formula; space group; case; theory; remark; result
2H polytype of MoSe2 (P63/mmc) with iodine replacing 6.25% of the selenium (2.0×10²¹ dopant atoms per cm³); -; bulk layered host at its undoped r2SCAN+rVV10 lattice constants, regularly spaced neutral dopants, without spin-orbit effects; HSE06 on r2SCAN+rVV10 geometries; "not checked against measurements; its carriers are neither clearly free nor bound; the conduction band edge is ill-defined"; "shift on doping of the fourth-lowest level into which the conduction band edge splits (majority spin) 0.173 eV; spectral weight of the fourth-lowest level into which the conduction band edge splits (majority spin) 13 %"
Hf0.25Zr0.75O2 (Pca2₁) doped with Ge at 3.12% of the cation sublattice; -; zero pressure, single Zr24Hf7GeO64 SQS realization, uniform (no nucleation or domain walls) switching through the tetragonal phase; r2SCAN+rVV10; "this method missed its lab check; real films switch at far lower fields"; "intrinsic coercive field from the maximum slope of the switching path, forward 9.8 MV/cm; ideal coercive field from the steepest point of the switching energy profile, backward 9.0 MV/cm"
bare NiAl(110); -; ordered monolayer of the thiol C11H22S (R-SH → RS* + ½ H2, R = undec-10-enyl); optB88-vdW on rev-vdW-DF2 geometries; "not checked against measurements; a small difference, which magnifies errors"; incremental reaction energy per added molecule (3.46 → 4.33 nm⁻², negative if exothermic) -2.2 eV
zircon-type HfSiO4; -; La_Hf-P_Si associate, charge -1, spin 1/2, about C1 symmetry, nucleus: O with 1 P at 1.68 Å and 2 Hf at 2.11 to 2.18 Å, 1.68 Å from the atom with the most spin; DD-PBE0 on HSE06 geometries; this charge is never the stable one; "isotropic ¹⁷O hyperfine constant A_iso -130 MHz; axial component of the ¹⁷O hyperfine tensor, (A∥ − A_iso)/2 -25.2 MHz; ¹⁷O CQ -4.33 MHz; Voronoi spin population of the atom 0.159 electrons"
cluster of 2 Mg atoms on a single layer of 1T-HfS2; -; minimum-energy configuration found, non-reacted with the surface; r2SCAN+rVV10; "this method missed its lab check; the program warned about an electronic state"; "average adatom–adatom binding energy per atom of the cluster, isolated-adatom reference (positive = attractive) -0.17 eV; energy required to detach a single atom from the cluster onto the bare surface as an isolated adatom -0.34 eV; energy per metal atom referenced to the bulk phase of the metal 0.47 eV; E_bind per atom, free-atom reference (positive = stable) 1.35 eV"
bare (100)-oriented copper surface; -; ordered monolayer of the phosphonic acid C6H6F9O3P (R-PO(OH)2 → RPO3H* + ½ H2, R = 1H,1H,2H,2H-perfluorohexyl), packing density 3.16 molecules/nm², 1 per supercell; r2SCAN+rVV10 on rev-vdW-DF2 geometries; not checked against measurements; "per-molecule reaction energy ΔEr (from the uncoated surface and gaseous reactant, ΔEr < 0 favorable) -2.32 eV; substrate workfunction (WF) before SAM deposition 4.66 eV"
Ru; #194; cleavage along a (0001) plane doped with Al at Ru sites, Γ_Al = 15.79 nm⁻² (1 per primitive 2D cell), cell charge q = 0, cleaved between atomic planes spaced by 2.13 Å; PBEsol on rescaled r2SCAN geometries; the same calculation in r2SCAN missed its lab check; "change in relaxed cleavage energy per aluminum atom (energy of segregation from the crystal to the cleaved surface, negative means embrittlement) -0.32 eV; relative change in relaxed work of separation with respect to the pure crystal -13.6 %"
a single Ir adatom on Ag(111) under 3% of biaxial tension; -; -; transition-state theory on RPBE with r2SCAN+rVV10's prefactor; "not checked against measurements; the search for paths was incomplete; a saddle lies slightly off the traced path; functionals disagree on its spin"; single-path hopping rate in the most favourable direction at 25 °C 8e+10 s⁻¹
additional iridium atom in the amorphous GeO2 matrix; -; for q = 0, averaged over cells with only the lowest-energy site of each counted; HSE06 on r2SCAN geometries; "not checked against measurements; a learned potential made the glass"; incorporation energy relative to an isolated Ir atom -3.41 eV
HfC; #225; solute Pt atoms, element-rich limits at μi = μi(pure element) or where a vacancy formation energy reaches zero, other compounds neglected; r2SCAN; "this method missed its lab check; this route is in doubt"; "Q (V_Hf mechanism, equilibrium, Hf-rich, from the most stable site) 14.15 eV; equilibrium Ea for Hf-vacancy-assisted diffusion from the ground-state site, C-rich 10.77 eV"
Rh(111)-supported Sb2 cluster; -; minimum-energy configuration found, non-reacted with the surface; r2SCAN+rVV10; "this method missed its lab check; the slab's magnetism may be an artefact"; "average adatom–adatom binding energy per atom of the cluster, isolated-adatom reference (positive = attractive) 0.00 eV; energy required to detach a single atom from the cluster onto the bare surface as an isolated adatom -0.01 eV; E_bind per atom, free-atom reference (positive = stable) 4.77 eV"
reaction of SiH(CH3)2(N(CH3)2) with H2 in the gas phase to give SiH2(CH3)(N(CH3)2) and CH4; -; -; ωB97M-V//ωB97X-D3(BJ); -; "298 K reaction enthalpy -9.5 kJ mol⁻¹; Gibbs free energy change for the reaction at 100 °C and 1 bar -15.2 kJ mol⁻¹; Gibbs free energy change for the reaction at 200 °C and 1 bar -16.1 kJ mol⁻¹; Gibbs free energy change for the reaction at 300 °C and 1 bar -16.6 kJ mol⁻¹; Gibbs free energy change for the reaction at 400 °C and 1 bar -16.8 kJ mol⁻¹"
ordered Mg0.25Zn0.75Se; #215; P_Zn, ordered phase of the alloy; DD-RSH-CAM; -; maximum stable charge state 3 e
ZB GaAs; -; Os_Ga, charge 0, spin 1/2, about C3v symmetry, nucleus: Ga with 4 As at 2.45 to 2.46 Å, 4.09 Å from the atom with the most spin, mean of 3 alike; r2SCAN on HSE06 geometries; "sensitive to the k-mesh; the isotropic part lacks core polarization; in a test radical the isotropic part was over 25% off the all-electron value"; "A_iso(⁶⁹Ga) 244 MHz; ⁶⁹Ga anisotropic hyperfine parameter b (A∥ = a + 2b) 8.59 MHz"
amorphous mixed oxide of indium, gallium and zinc in the atomic proportions 5:1:6; -; "Zn atom (bonded to 5 O; to 4 O without the defect; 2.68 Å from the defect) at interstitial H (charge -1; as a hydroxyl; nearest metals In at 2.7 Å, Zn at 2.7 Å, Ga at 2.8 Å, Zn at 2.8 Å and Zn at 3.3 Å)"; r2SCAN; "such values missed their lab check; a learned potential made the glass; it may ionize in a larger cell; metals trap two of the electrons, and in HSE06 such forms are almost never as stable as charge +1"; "QCC C_Q for Zn-67 -14.2 MHz; η (EFG) 0.65"
XeF2 on the clean bixbyite In2O3(111) surface; -; molecularly adsorbed at 0.56 per nm²; r2SCAN+rVV10; at best metastable, as a reacted form is lower in r2SCAN+rVV10; "surface deformation energy 0.06 eV; adsorbate preparation energy 0.10 eV; adsorbate-slab interaction energy, excluding deformation energies -1.05 eV; nonlocal correlation contribution to the adsorption energy (dispersion) -0.21 eV; zero-point vibrational energy difference upon adsorption 0.01 eV; ω_max of the adsorbate (harmonic) 542 cm-1"